{"compound": "Ti at the coincidence interface of Cu(111) with N-terminated TiN(111)", "system": "most stable site, one solute atom per 0.66 nm², matched at 4:3 surface cells, rotated by 30°, TiN strained by -2.4% and -2.4%", "method": "r²SCAN", "remark": "an idealized interface, with no sites tried inside the TiN; the two sides sheared, so it depends on the coverage", "d_min(Ti-N) at the Ti solute [Å]": 1.93, "d_min(Ti-Cu) at the Ti solute [Å]": 2.54, "Bader charge of solute Ti [e]": 1.73, "Voronoi volume VV of solute Ti [Å^3]": 10.7}